First-principles data

Sr2ZrTiO6 (space group I4/m), (100) surface, 5.6 Å film / PBE / EA: 1.78 eV
rhombohedral InGaSSe (space group R3m), 2D slab, N = 2 layers / PBE0@PBE (remark: doubtful) / EA: 4.09 eV
TiSiO4 (space group Cmmm), (010) surface, 15.6 Å film / SCAN / EA: 6.59 eV
Ga2PAs, (100)-oriented film, ~8 Å thick ({11-20} of the parent hexagonal lattice), outermost As replaced by Sb / revPBE / EA: 3.63 eV
trigonal scandium(III) oxide (space group P-3m1), (0001) facet, 11.1 Å thick film / PBE / EA: 3.12 eV
BiSbTe3, neutral bismuth antisite on the antimony site (Bi_Sb) in a sheet, calculated in a cell of 20 atoms / PBE+D3(BJ) / EA: 4.34 eV
monoclinic hafnium zirconate (space group P2_1/c), (001) facet, 10.7 Å thick film / PBE / EA: 2.86 eV
BaSnS2 (space group P21/c), (010) surface, 18.0 Å film / PBE / EA: 1.95 eV